[r²SCAN] amorphous In-Ga-Zn oxide (In:Ga:Zn = 2:1:1), O atom (bonded to 1 In, 1 Ga and 1 Zn; 2.75 Å from the defect) at an O vacancy holding two H (charge 0; as two H on metals; the missing O was bonded to 4 In; nearest metals In at 1.9 Å, In at 2.4 Å, In at 2.6 Å, In at 3.5 Å and In at 3.6 Å) (remark: not checked against measurements; a learned potential made the glass; includes a lasting rearrangement of the glass; with the core hole its sign may differ): initial-state O 1s binding-energy shift (relative to its element's mean in the defect-free film) = -0.07 eV, initial-state O 1s binding-energy shift (relative to the same atom without the defect) = 0.17 eV
[r²SCAN on HSE06 geometries] silicon-I, F_i-Au_Si pair, charge -1, spin 1/2, about Cs symmetry, nucleus: Si with 4 Si at 2.36 Å, 3.8 Å from the atom with the most spin, mean of 2 alike (remark: sensitive to the k-mesh; rough, as it's sensitive to the k-mesh; the isotropic part lacks core polarization): isotropic ²⁹Si hyperfine coupling a = -19.4 MHz, axial ²⁹Si hyperfine coupling b (A∥ = a + 2b) = -2.30 MHz
[LDA] rutile TiO2 supercell (8 formula units) with 1 Ge substituting for Ti, coherent (101) epitaxy on MoO2, film symmetry P1, undistorted rutile basis, one domain at 0 K with the strain frozen (remark: the same calculation in r2SCAN+rVV10 missed its lab check; the cell is polar, so this may be a frozen ferroelectric's response; r2SCAN+rVV10 missed a lab check of how strain shifts anatase's soft mode; undoped rutile TiO2 comes out much too soft): polarization induced by 1 MV/cm (normal to the film, in the softer sense) = 9.81 μC/cm², energy density stored at 1 MV/cm (normal to the film, in the softer sense) = 4.98 J/cm³
[RPBE//rev-vdW-DF2] surface-bound CH3O on the (111) facet of platinum, lateral cell area: 1.29 nm²: mean formation energy per adsorbate (0.8 per nm², against CH4(g), H2O(g) and H2(g)) = 2.49 eV, mean formation energy per adsorbate (3.1 per nm², against CH4(g), H2O(g) and H2(g)) = 2.38 eV, mean formation energy per adsorbate (4.7 per nm², against CH4(g), H2O(g) and H2(g)) = 2.39 eV, mean formation energy per adsorbate (6.2 per nm², against CH4(g), H2O(g) and H2(g)) = 2.42 eV, mean formation energy per adsorbate (7.8 per nm², against CH4(g), H2O(g) and H2(g)) = 2.58 eV, mean formation energy per adsorbate (8.6 per nm², against CH4(g), H2O(g) and H2(g)) = 2.71 eV
[r²SCAN] 4H-silicon carbide [#186], O_i-Si_C pair, 4H phase, q = +2, C lattice site with 4 C–Si distances of 1.88–1.90 Å (remark: such values missed their lab check): initial-state C 1s binding-energy shift from the perfect crystal (one atom 2.3 Å from the defect's centre) = 2.42 eV, initial-state C 1s binding-energy shift from the perfect crystal (one atom 2.9 Å from the defect's centre, the lower in value of 2 sorts there) = 0.71 eV, initial-state C 1s binding-energy shift from the perfect crystal (one atom 2.9 Å from the defect's centre, the higher in value of 2 sorts there) = 0.86 eV, initial-state C 1s binding-energy shift from the perfect crystal (one atom 3.2 Å from the defect's centre) = 1.12 eV, initial-state C 1s binding-energy shift from the perfect crystal (one atom 3.3 Å from the defect's centre, the lower in value of 2 sorts there) = 0.59 eV, initial-state C 1s binding-energy shift from the perfect crystal (one atom 3.3 Å from the defect's centre, the higher in value of 2 sorts there) = 0.69 eV
[r²SCAN + a Boltzmann size-effect model] Ni3Sn [#59], upper face (101), I parallel to the (101) plane and ⊥ [010], single grain, diffuse surfaces (p = 0), lattice parameters with a less than b (remark: not checked against measurements; its bulk resistivity comes from a calculation that missed its lab check): square-wire resistivity at 295 K (5 nm wide) = 27.1 μΩ cm, square-wire resistivity at 295 K (10 nm wide) = 17.2 μΩ cm, square-wire resistivity at 295 K (20 nm wide) = 12.1 μΩ cm
[HSE06] O-vacancy defect in low-density a-InGaZnO4 (5.24 g cm⁻³), independent structural model 8 with 168 atoms (remark: a learned potential made the glass; not checked against measurements; the RPA puts such levels lower in energy; corrected for the glass's own relaxation): transition level below conduction band (+2/0, between each charge's most stable site) = -0.03 eV
[RPA on r²SCAN's orbitals] Al interstitial in a-Nb2O5, q = +3, mean over supercells (remark: not checked against measurements; a learned potential made the glass; from 1 of 2 cells): change from r2SCAN in the barrier to migrate 10 Å from its lowest site = -0.13 eV